Calculated properties

| crystal | space group | case | experimental value | functional | result |
|---|---|---|---|---|---|
| PdAgF4 | - | thin (100)-oriented layer, ~11 Å slab cut parallel to the {110} planes of the tetragonal parent structure | - | DFT-PBEsol | work function 6.37 eV |
| monoclinic Sn2PtS6 | C2/m | - | - | r²SCAN+D3(BJ) | mean electron mass 0.47 m_e |
| monoclinic Cd3Hg2ZnTe6 | Pm | neutral Cd-on-Te antisite defect (CdTe) (site 1 of 6), 24 atoms per supercell, pure elements as reference | - | PET-OMAD-S (machine-learned potential) | defect formation energy 2.05 eV |
| monoclinic YNbO4 | - | - | band gap 4.1 eV | DFT-HSE06 | computed widest gap near the Fermi level 5.273 eV; computed gap between filled and empty levels 5.273 eV |